Simulation summary

According to HSE06, the point defect Sn_Sb (site 4 of 4) in In7As3Sb4 in R3m, #160 (8.33% Sn substitution) has a calculated occupied-unoccupied gap of 0.000 eV. At the HSE06 level, tungsten molybdenum silicide (W9Mo2Si16) in P1, #1 (dopants close together) shows a calculated occupied-unoccupied gap of 0.000 eV. At the HSE06 level, the point defect B_Ge (site 1 of 3) in triclinic CaGe2O5 (1 of 8 replaced) shows a calculated occupied-unoccupied gap of 2.269 eV, a total spin magnetic moment of the cell of 1 μB and a maximum site-projected spin moment of 0.510 μB. At the AK13 level, Ti substituting for Bi (site 2 of 2) in monoclinic BaBiO3 in C2/m (1 in 6) shows a calculated occupied-unoccupied gap of 0.000 eV. At the r2SCAN level, the point defect K_Mo in powellite (calcium molybdenum oxide) (1 of 8 replaced) shows a calculated occupied-unoccupied gap of 0.000 eV. At the PBEsol level, Ga6Al3As5TeSb3 in P3, #143 (far configuration) shows a calculated occupied-unoccupied gap of 0.000 eV. According to vdW-DF-cx, the point defect Ge_Bi in zinc bismuth vanadium oxide (Zn2BiVO6) in P-1, #2 (1 of 4 replaced) has a calculated occupied-unoccupied gap of 0.771 eV. According to HSE06, the neutral point defect Cu_i in chromium silver oxide (Cr3AgO8) in P-1, #2 (supercell of 36 atoms) has a calculated occupied-unoccupied gap of 1.284 eV, a total spin magnetic moment of the cell of 10 μB and a maximum site-projected spin moment of 2.526 μB. At the HSE06 level, the point defect Al_Ga in ordered In0.75Ga0.25As0.75Sb0.25 in P1, #1 (1 of 4 replaced) shows a calculated occupied-unoccupied gap of 0.155 eV. At the HSE06 level, the point defect Hf_Sc (8-fold site) in YSc4Ir5 intermetallic in P4/mmm, #123 (1 of 16 replaced) shows a calculated occupied-unoccupied gap of 0.000 eV. According to r2SCAN, the point defect Pt_Pb in scrutinyite (plumbic oxide) (1 of 8 replaced) has a calculated occupied-unoccupied gap of 0.032 eV. According to PBEsol, the point defect Zn_In (site 3 of 3) in ordered In0.75Ga0.25As in P-4m2, #115 (1 of 12 replaced) has a calculated occupied-unoccupied gap of 0.000 eV.